Calculated properties

SiCl2 (No. 62) was studied in r2SCAN+rVV10 shifted to the HSE06 gap, where its refractive index at 589 nm (along a) equals 1.83, its refractive index at 589 nm (along b) equals 2.13 and its refractive index at 589 nm (along c) equals 1.89.

Within r2SCAN shifted to the HSE06 gap, BaPd(PO4)2 (No. 12) is found to have a refractive index at 589 nm (at 34° from a) of 2.01, a refractive index at 589 nm (along b) of 2.13 and a refractive index at 589 nm (at 29° from c) of 2.15.

Li8TiO6 (No. 185) was studied in r2SCAN shifted to the HSE06 gap, where its refractive index at 589 nm (across c) equals 1.73 and its refractive index at 589 nm (along c) equals 1.72.

Within r2SCAN+rVV10 shifted to the HSE06 gap, Ca4SbBr5 (No. 12) is found to have a refractive index at 589 nm (at 49° from a) of 2.12, a refractive index at 589 nm (at 33° from c) of 2.14 and a refractive index at 589 nm (along b) of 2.53.

C14H10BrN3 (No. 9) was studied in r2SCAN+rVV10 shifted to the HSE06 gap, where its refractive index at 589 nm (at 40° from a) equals 1.61, its refractive index at 589 nm (along b) equals 2.27 and its refractive index at 589 nm (at 45° from c) equals 2.50.

Within r2SCAN shifted to the HSE06 gap, DySnF7 (No. 4) is found to have a refractive index at 589 nm (at 18° from a) of 1.45, a refractive index at 589 nm (along b) of 1.46 and a refractive index at 589 nm (at 30° from c) of 1.47.

Rb5PSe4Cl2 (No. 38) was studied in r2SCAN+rVV10 shifted to the HSE06 gap, where its refractive index at 589 nm (along a) equals 1.88, its refractive index at 589 nm (along b) equals 1.89 and its refractive index at 589 nm (along c) equals 1.88.

Within r2SCAN shifted to the HSE06 gap, CsAsF4 (No. 4) is found to have a refractive index at 589 nm (at 10° from c) of 1.49, a refractive index at 589 nm (along b) of 1.51 and a refractive index at 589 nm (at 32° from a) of 1.56.

Within r2SCAN+rVV10 shifted to the HSE06 gap, Sr2CaAsCl3 (No. 123) is found to have a refractive index at 589 nm (across c) of 2.16 and a refractive index at 589 nm (along c) of 2.24.

Within r2SCAN+rVV10 shifted to the HSE06 gap, Tl2HgPdCl6 (No. 12) is found to have a refractive index at 589 nm (along b) of 2.13, a refractive index at 589 nm (at 17° from c) of 2.18 and a refractive index at 589 nm (at 11° from a) of 2.22.

C6O10N10F2 (No. 14) was studied in r2SCAN+rVV10 shifted to the HSE06 gap, where its refractive index at 589 nm (at 49° from c) equals 1.70, its refractive index at 589 nm (along b) equals 1.76 and its refractive index at 589 nm (at 21° from a) equals 1.91.

Within r2SCAN shifted to the HSE06 gap, Tm6WO12 (R-3) is found to have a refractive index at 589 nm (across c) of 2.07 and a refractive index at 589 nm (along c) of 2.03.

Na2SrIrO4 (No. 119) was studied in r2SCAN shifted to the HSE06 gap, where its refractive index at 589 nm (across c) equals 2.36 and its refractive index at 589 nm (along c) equals 1.83.

Within r2SCAN shifted to the HSE06 gap, BaEr2Si3O10 (P21/m) is found to have a refractive index at 589 nm (along b) of 1.72, a refractive index at 589 nm (at 43° from c) of 1.73 and a refractive index at 589 nm (at 26° from a) of 1.74.

Within r2SCAN shifted to the HSE06 gap, Np2ClF5 (No. 71) is found to have a refractive index at 589 nm (along a) of 1.75, a refractive index at 589 nm (along b) of 1.68 and a refractive index at 589 nm (along c) of 1.75.

C3H11Br3InNSi (No. 14) was studied in r2SCAN+rVV10 shifted to the HSE06 gap, where its refractive index at 589 nm (at 35° from a) equals 1.70, its refractive index at 589 nm (at 51° from c) equals 1.74 and its refractive index at 589 nm (along b) equals 1.75.

Within r2SCAN shifted to the HSE06 gap, SrTiGe2O7 (No. 5) is found to have a refractive index at 589 nm (along b) of 1.92, a refractive index at 589 nm (at 15° from c) of 1.93 and a refractive index at 589 nm (at 24° from a) of 1.96.

Within r2SCAN+U shifted to the HSE06 gap, KSrCrO4 (No. 62) is found to have a refractive index at 589 nm (along a) of 1.94, a refractive index at 589 nm (along b) of 2.00 and a refractive index at 589 nm (along c) of 1.95.

CaPuIrO6 (No. 163) was studied in r2SCAN shifted to the HSE06 gap, where its refractive index at 589 nm (across c) equals 0.10 and its refractive index at 589 nm (along c) equals 2.06.

BaTmNpO6 (No. 163) was studied in r2SCAN shifted to the HSE06 gap, where its refractive index at 589 nm (across c) equals 2.07 and its refractive index at 589 nm (along c) equals 1.94.

Ca2AsPO7 (No. 8) was studied in r2SCAN shifted to the HSE06 gap, where its refractive index at 589 nm (at 23° from c) equals 1.64, its refractive index at 589 nm (at 34° from a) equals 1.67 and its refractive index at 589 nm (along b) equals 1.67.

PbTh(PO4)2 (P-1) was studied in r2SCAN shifted to the HSE06 gap + SOC, where its refractive index at 589 nm (at 37° from c) equals 1.88, its refractive index at 589 nm (at 39° from b) equals 1.89 and its refractive index at 589 nm (at 6° from a) equals 1.92.

Within r2SCAN shifted to the HSE06 gap, Li2HP3O9 (P1) is found to have a refractive index at 589 nm (at 40° from b) of 1.59, a refractive index at 589 nm (at 4° from a) of 1.60 and a refractive index at 589 nm (at 44° from c) of 1.62.

Within r2SCAN shifted to the HSE06 gap, Cs3Be2PaO6 (No. 164) is found to have a refractive index at 589 nm (across c) of 1.83 and a refractive index at 589 nm (along c) of 1.82.